| Compound | Symmetry | Case | Method | Remark | Zero phonon line (hole capture at charge -1) [eV] | Relaxation energy (hole capture at charge -1) [eV] | Mean phonon energy (hole capture at charge -1) [meV] | Lower bound on the Huang Rhys factor (hole capture at charge -1) | Classical barrier to nonradiative capture (hole capture at charge -1) [eV] | Emission peak if radiative (hole capture at charge -1) [eV] |
|---|---|---|---|---|---|---|---|---|---|---|
| ordered In0.125Al0.875N | Cm, #8 | Ni substituting for In, alloy with ordered site occupancies | HSE | this method missed its lab check on levels | 2.28 | 0.63 | 83 | 7.6 | 1.09 | 1.65 |